formula	space group	case	functional	electron affinity [eV]
Ga2SSeTe	Cm	(010) surface, 7.8 Å film	GGA-PBEsol	4.0
Pb3 Se5 Sn2	-	slab cut parallel to the (010) plane, about 9 Å thick ({100} on the underlying cubic axes)	GGA-PBEsol	3.8